Simulation summary

Within optB86b-vdW+U+SOC, hexagonal gadolinium oxide [P-3m1, #164] (+0.5% biaxial strain in the (10-10) plane) is found to have a largest spin moment on one atom of 6.801 μB and a largest orbital moment on one atom, in size of 0.008 μB.

CsGeTaS5 [P-1, #2] (+3.6% biaxial strain in the (001) plane, other dimensions held) was studied in SOGGA11, where its computed band gap equals 1.37 eV. Measurements on unstrained CsGeTaS5 (triclinic) find a band gap of 1.99 eV.